DFT results

Ir3Ho5 in P6_3/mcm by DFT (r2SCAN) (remark: 4f levels left out) -> calculated E_gap 0.0 eV
Bi2RbBr7 in P-1 by hybrid DFT (HSE06) -> calculated E_gap 3.7 eV